Q: What does r²SCAN+D3(BJ) give for Bi4Te3 [R-3m]?
A: The formation energy from the elements is -0.19 eV per atom.

Q: What does SevenNet-l3i5 (machine-learned potential) give for Co₃FeZn₄ [P4/mmm, no. 123]?
A: The formation energy from the elements is -0.02 eV per atom.